Computed values

Within PET-OMat-S (machine-learned potential), Sc2Nb2O7 [C2/m, No. 12] is found to have a shear modulus (Hill average) of 47.70 GPa, a Young's modulus (Hill average) of 127.0 GPa, a highest zone-centre vibration of the computed cell of 741.2 cm⁻¹, a Poisson's ratio (Hill average) of 0.331, a longitudinal speed of sound in a polycrystal of 6.771 km/s and a transverse speed of sound in a polycrystal of 3.403 km/s.
Within PBEsol, Cd3MnSe4 [R3m, No. 160] (remark: not the ground state) is found to have a shear modulus (Hill average) of 14.48 GPa, a Young's modulus (Hill average) of 39.81 GPa, an elastic constant C11 of 77.37 GPa, an elastic constant C12 of 44.61 GPa, an elastic constant C13 of 37.86 GPa and an elastic constant C33 of 79.46 GPa.